We ran r²SCAN+D3(BJ) on BiSbAs2Se2 (C2/m) (remark: doubtful: the cell and its end members may not have kept one structure) and found that its alloy formation enthalpy from the C2/m parent compounds BiAsSe and SbAsSe is 1.668 meV/atom.